Formula, Space group, Case, Theory, Remark, Result
Ca2Pt3PdZn4, #115, "Li_{Zn} (site 2 of 3), sublattice concentration 1/16", r2SCAN+D3(BJ), -, substitution energy E_sub 0.12 eV
Zr3Ti5Si8, Pm, "Ag substituting for Ti (site 5 of 5), 10% Ag", v2-sregTM, -, average DOS within approximately ±0.4 eV of the Fermi level 0.438 states/eV per atom
In2Ga2AlN5, #8, -, PBEsol, -, incompressibility 166 GPa
Y2Sc2CSb2, #139, "Ge_{Sb}, sublattice concentration 1/10", r2SCAN+SOC, doubtful: it includes the strain energy of another functional's geometry, substitution energy E_sub 0.36 eV
Nb2Ir6Al3Si, #107, -, GAM, -, average DOS within approximately ±0.4 eV of the Fermi level 0.266 states/eV per atom
TaRh3 (0001) surface, #194, 19.9 Å thick layer, r2SCAN+D3(BJ), -, work function 4.97 eV
TaRhP, Pnma, "(010) surface, 7.5 Å film", HSE06, doubtful: it includes the strain energy of another functional's geometry, surface energy per unit area 2.34 J m-2
CuCd2InSe4 (010) surface, #8, 10.5 Å thick layer, r²SCAN, -, E_vac − E_CBM 4.30 eV
CaFe2Ni3, P6/mmm, "neutral Ca interstitial, 36-atom cell", BEEF-vdW, -, average DOS within approximately ±0.4 eV of the Fermi level 0.807 states/eV per atom; spin polarisation near the Fermi level -61.37 %; net magnetic moment of the simulation cell (spin only) 41.19 Bohr magnetons; max. atomic spin moment ms 2.748 Bohr magnetons
ordered Hg0.5Zn0.5S, #26, -, r²SCAN, -, average volume per atom 22.5 A^3/atom
ZrPd14Sn, #123, "V_{Pd}^0 (site 4 of 5), 32-atom host supercell, chemical potentials taken from the elemental phases", SevenNet-l3i5 (machine-learned potential), -, E_f 1.03 eV
FeRu3Co2Ni2, #42, -, PBEsol, -, average volume per atom 11.6 A^3/atom
Ta3NbNi12, Immm, -, r²SCAN, -, formation energy -0.32 eV atom⁻¹
beta-bismuth fluoride (100) surface, -, 13.0 Å thick layer, AM05, doubtful: it includes the strain energy of another functional's geometry, surface energy per unit area 0.76 J m-2
K2Sn2S5, C2/c, "Se substituting for S (site 1 of 3), 1 in 20", LDA, doubtful: it includes the strain energy of another functional's geometry, substitution energy E_sub 0.22 eV
Rh2O3(II)-type iron sesquioxide, -, "Zn_{Fe}, sublattice concentration 1/16", r²SCAN, doubtful, substitution energy E_sub 0.53 eV
Tl2InN3O6, #5, -, vdW-DF, -, average volume per atom 18.5 A^3/atom
L12 Pt3Al, -, "Pb_{Al}, sublattice concentration 1/8", HSE06, -, average DOS within approximately ±0.4 eV of the Fermi level 0.473 states/eV per atom
NaAuC2, #123, -, HSEsol, -, calculated band gap Eg 1.69 eV
Cs2LiCrBr6, P-3m1, "(11-20) surface, 11.2 Å film", vdW-DF2, -, max. atomic spin moment ms 2.850 Bohr magnetons
Zr6TeSe5, #189, -, LDA, -, average DOS within approximately ±0.4 eV of the Fermi level 0.439 states/eV per atom
Zr2TiNbN4 (110) surface, #99, 4.4 Å thick layer, vdW-DF3-opt2, -, average DOS within approximately ±0.2 eV of the Fermi level 0.605 states/eV per atom
Zr2SnS6, P-3m1, -, HSE06+D3, -, cell parameter a 3.657 angstrom; lattice parameter c 18.09 angstrom
TiAuAl, -, "(11-20) film, about 9 Å thick, with Ga for the outermost Al", HSE06, -, average DOS within approximately ±0.2 eV of the Fermi level 0.704 states/eV per atom
Zr5GaCd2, I4/mcm, -, r²SCAN, -, average DOS within approximately ±0.4 eV of the Fermi level 1.144 states/eV per atom
Pd3In2S2, #166, "O_{S}, sublattice concentration 1/8", r2SCAN+rVV10, -, substitution energy E_sub 0.07 eV
Cs2ZnPo2, #15, "Ba_{Cs}, sublattice concentration 1/12", HSE06, -, calculated widest band gap in the vicinity of the Fermi level 1.727 eV; calculated energy gap between occupied and unoccupied states 0.000 eV
BaHfSe3, #63, -, PBEsol, doubtful: the gap is so narrow that the bands may be inverted, effective mass of electrons 0.22 m0
Co5Ga4Ge (101) surface, #123, 11.1 Å thick layer, PBEsol, -, work function 4.19 eV
Mg2SnSiAs4 (100) surface, #82, 12.0 Å thick layer, PBEsol, -, E_vac − E_CBM 3.97 eV
MoMn2Si, #12, -, WC, -, calculated band gap Eg 0.00 eV
HfTi2Se6, P-31m, "sheet, 1 layer", r2SCAN+D3(BJ), -, ⟨dNN⟩ 2.575 angstrom; thickness t measured between outermost atomic centres 3.064 angstrom; cell parameter a 6.272 angstrom